Ti5Te (Cmmm), at 8 GPa / DFT-PBEsol (remark: without LO-TO splitting) / highest zone-center phonon 283 cm-1